Simulation summary

Compound & Symmetry & System & Method & Remark & Result \\
\hline
ordered SnS1.5Se0.5 & Cm & arsenic-on-sulfur substitution (site 3 of 3), x_As = 8.33% & rev-vdW-DF2 & doubtful & total spin magnetic moment of the cell 0.222 μ_B; largest local magnetic moment (spin contribution) 0.038 μ_B \\
wolframite-type GaTaO4 & P2/c & Ag substituting for Ga, 1 in 4 & PBEsol+SOC & - & total spin magnetic moment of the cell 1.958 μ_B; largest local magnetic moment (spin contribution) 0.721 μ_B; highest atom-resolved orbital moment mL in absolute value 0.103 μ_B \\
RbFeGaF6 & P312 & neutral F vacancy, 27-atom cell & BLYP & - & total spin magnetic moment of the cell 13 μ_B; largest local magnetic moment (spin contribution) 3.814 μ_B \\
tantalum oxide Ta2O5 & Cmmm & palladium-on-tantalum substitution, x_Pd = 8.33% & MS0 & - & total spin magnetic moment of the cell 1 μ_B; largest local magnetic moment (spin contribution) 0.327 μ_B \\
aluminum vanadium oxide AlVO4 & P2/c & neutral missing oxygen atom (next to 2 Al and 1 V), 24-atom simulation cell & TASK & - & total spin magnetic moment of the cell 2 μ_B; largest local magnetic moment (spin contribution) 1.034 μ_B \\
AgC4N3 & Ima2 & lead-on-silver substitution, 1 in every 4 substituted & r²SCAN+D3(BJ) & - & total spin magnetic moment of the cell 1 μ_B; largest local magnetic moment (spin contribution) 0.192 μ_B \\
α-cristobalite GeO2 & P41212 & silver-on-germanium substitution, 1 in every 8 substituted & LDA+U & - & total spin magnetic moment of the cell 1 μ_B; largest local magnetic moment (spin contribution) 0.170 μ_B \\
rubidium sodium chromium fluoride Rb2NaCrF6 & Fm-3m & cesium-on-rubidium substitution, 1 in every 6 substituted & DFT-PBEsol & - & total spin magnetic moment of the cell 9 μ_B; largest local magnetic moment (spin contribution) 2.497 μ_B \\